| Crystal | Symmetry | Functional | Total magnetic moment per atom [μ_B/atom] |
|---|---|---|---|
| PtYGe<sub>2</sub> | Immm | r2SCAN meta-GGA | 0.00 |
| Rh<sub>2</sub>LiGe | Fm-3m | r2SCAN meta-GGA | 0.00 |